{"compound": "BaLaAuSe3", "space_group": "Cmcm", "method": "r²SCAN+rVV10", "average electron effective mass [m_e]": 0.89}